r²SCAN predicts that a Ga atom (neighbours O at 1.86, 1.92, 1.95, 2.01 and 2.10 Å; nearest metal Ga at 3.01 Å; 4.83 Å from the defect) at an O vacancy holding one H (charge 0; as H on metal; the missing O was bonded to 1 In, 1 Ga and 2 Zn; nearest metals Zn at 1.7 Å, In at 2.1 Å, Ga at 2.3 Å, Zn at 2.4 Å and In at 3.4 Å) in InGaZnO4 (amorphous, quench rate = 270 K/ps) (remark: a learned potential made the glass; it may ionize in a larger cell; this form is never the stable one in HSE06) has a site-projected s spin magnetisation (PAW sphere) of 0.005 electrons, an on-site p spin magnetisation within the PAW radius of 0.002 electrons and an atomic d spin population ρd within the PAW radius of 0.001 electrons.